DFT results

At the DFT-r2SCAN level, Co on Ti's site in Pb2ZrTiO6 in R3m shows a distance from the Co atom to its nearest neighbour, O (charge +4) of 1.79 Å, a displacement of the Co atom from the lattice site (charge +4) of 0.15 Å, a distance from the Co atom to its nearest neighbour, O (charge +1) of 1.72 Å, a displacement of the Co atom from the lattice site (charge +1) of 0.13 Å, a distance from the Co atom to its nearest neighbour, O (charge 0) of 1.88 Å and a displacement of the Co atom from the lattice site (charge 0) of 0.13 Å. At the DFT-r2SCAN level, Co on Ti's site in rutile TiO2 in P42/mnm shows a distance from the Co atom to its nearest neighbour, O (charge -2) of 2.01 Å, a displacement of the Co atom from the lattice site (charge -2) of 0.00 Å, a distance from the Co atom to its nearest neighbour, O (charge -3) of 2.01 Å and a displacement of the Co atom from the lattice site (charge -3) of 0.00 Å. According to DFT-HSE06, Co in an interstitial position in ZrO2 in Pca21, No. 29 has a distance from the Co atom to its nearest neighbour, O (charge -2) of 1.98 Å. According to DFT-HSE06, Co at the Sn position in Zn2SnO4 in P4122, No. 91 (remark: this charge state isn't settled) has a distance from the Co atom to its nearest neighbour, O (charge +3) of 1.77 Å, a displacement of the Co atom from the lattice site (charge +3) of 0.33 Å, a distance from the Co atom to its nearest neighbour, O (charge 0) of 1.86 Å, a displacement of the Co atom from the lattice site (charge 0) of 0.05 Å, a distance from the Co atom to its nearest neighbour, O (charge -1) of 1.92 Å and a displacement of the Co atom from the lattice site (charge -1) of 0.06 Å. At the DFT-r2SCAN level, Co in an interstitial position in ordered Hf0.5Zr0.5O2 in P-1, No. 2 (chemically ordered alloy) shows a distance from the Co atom to its nearest neighbour, O (charge +4) of 1.77 Å, a distance from the Co atom to its nearest neighbour, O (charge +3) of 1.83 Å, a distance from the Co atom to its nearest neighbour, O (charge +2) of 1.88 Å, a distance from the Co atom to its nearest neighbour, O (charge 0) of 1.91 Å and a distance from the Co atom to its nearest neighbour, O (charge -1) of 1.89 Å. At the DD-RSH-CAM level, Co at the Ba position in rhombohedral BaTiO3 shows a distance from the Co atom to its nearest neighbour, O (charge +3) of 1.90 Å, a displacement of the Co atom from the lattice site (charge +3) of 1.28 Å, a distance from the Co atom to its nearest neighbour, O (charge 0) of 2.04 Å, a displacement of the Co atom from the lattice site (charge 0) of 1.12 Å, a distance from the Co atom to its nearest neighbour, O (charge -1) of 2.00 Å and a displacement of the Co atom from the lattice site (charge -1) of 0.96 Å. At the DFT-HSE06 level, Co in an interstitial position in cubic Sc2O3 in Ia-3, No. 206 shows a distance from the Co atom to its nearest neighbour, O (charge +3) of 1.94 Å, a distance from the Co atom to its nearest neighbour, O (charge +2) of 2.08 Å, a distance from the Co atom to its nearest neighbour, O (charge +1) of 2.14 Å, a distance from the Co atom to its nearest neighbour, O (charge -1) of 1.87 Å and a distance from the Co atom to its nearest neighbour, O (charge -2) of 1.86 Å.